Computed values

[HSEsol] RuCo₃V₄ (Im3̄m, no. 229) (remark: doubtful: the cells may be in different spin or electronic states, so their differences needn't come from the stated change): energy of mixing from VRu and VCo in the Pm-3m structure = -14.45 meV/atom